Simulation summary

| formula | space group | theory | remark | mixing enthalpy with respect to Fmmm Ta4Au and Fmmm Nb4Au [meV per atom] |
|---|---|---|---|---|
| Ta5Nb3Au2 | Amm2 | r2SCAN+SOC | doubtful: it includes the strain energy of another functional's geometry | -4.703 |